Computed values

V_O + N near the interface of a-Al2O3 on bixbyite In2O3(001) (located in bixbyite-type In2O3 at a distance of 2.4 Å from interface 1) was studied in r2SCAN (remark: one site in one model; the defect moves or rebonds away from this site; includes a wider rearrangement of the stack; an unsure charge correction; the same calculation in HSE06 missed its lab check), where its (+4/0) charge-transition level measured from the valence-band top of bixbyite In2O3 equals 0.94 eV.
Within r2SCAN, an O atom (bonded to 1 Hf at 2.06 Å and 3 W at 2.08 to 2.19 Å; 2.9 Å from the defect's centre; 1.3 Å outside the electrode's outer plane) at C on O's site (1.5 Å outside the electrode's outer plane) in a stack of W(110)/m-HfO2(010)/W(110) stack with 5.6 extra O atoms per nm² (remark: one small model of the interface) is found to have a Bader atomic charge Q_B(O) in the electronic ground state of -1.28 e.
t-phase Hf0.75Zr0.25O2 (P42/nmc) with 12.5% Ga (cation-site basis) and 3.12% compensating O vacancies (O-site basis) (zero pressure, one Hf21Zr7Ga4O62 SQS) was studied in r²SCAN+rVV10 (remark: this method missed its lab check; the tetragonal cell is distorted, and is tetragonal only on average), where its total energy difference with respect to the polar Pca2_1 polymorph equals -33.6 meV per formula unit.
a t-HfO2 (101) slab in vacuum (P42/nmc, 6 cation layers) (indexed on a 3.6 × 3.6 × 5.2 Å cell, with 2 H2O taken up on each face, doped with 2 N for O and 1 O vacancy per 45 Å² cell, dopants in the second cation layer at the face with the lower vacuum level before doping) was studied in one-shot HSE06 on r²SCAN+rVV10 orbitals and geometries (remark: not checked against measurements; includes the doped film's leaving its phase), where its N dopant formation energy with NH3 as the source and H2O as the sink equals 2.367 eV per N.